First-principles data

When electrons in AgPdRhO4 (Imma) is calculated with HSE06+SOC, the Seebeck coefficient at 300 K (doping 1e+18 per cm³) is -468 μV/K, the Seebeck coefficient at 300 K (doping 1e+19 per cm³) is -279 μV/K, the Seebeck coefficient at 300 K (doping 1e+20 per cm³) is -154 μV/K and the Seebeck coefficient at 300 K (doping 1e+21 per cm³) is -75 μV/K.
We ran r2SCAN meta-GGA on Cu$_{7}$Ge (Fm-3m) and found that its strongest Raman line efficiency is 0 ×10⁻⁹ per cm per sr and its total Raman efficiency is 0 ×10⁻⁹ per cm per sr.